Q: What does HSE06+SOC give for In0.5625Ga0.4375As/Al0.5Ga0.5As0.125Sb0.875 on InP(001)?
A: The CBO (Al0.5Ga0.5As0.125Sb0.875 − In0.5625Ga0.4375As) is 0.961 eV, the VBO (In0.5625Ga0.4375As − Al0.5Ga0.5As0.125Sb0.875) is -0.544 eV, the calculated band gap E_g of In0.5625Ga0.4375As is 0.601 eV and the calculated band gap E_g of Al0.5Ga0.5As0.125Sb0.875 is 1.02 eV.